Simulation summary

the aqueous oxidation of the Si-H bond of SiH(SiH3)2-H (a cluster model of silicon) by H2O2 (4 further explicit waters, etchant at 1 mol/L, multistep oxidation) was studied in r2SCAN-D4/SMD//B3LYP-D4 (remark: this method missed its lab check; in ωB97M-V/SMD it lies below a neighboring minimum, so is no barrier from that side), where its Gibbs energy of the first transition state relative to the separated reactants (Si-O forms and 2 H transfers, 25 °C) equals 82.1 kJ/mol.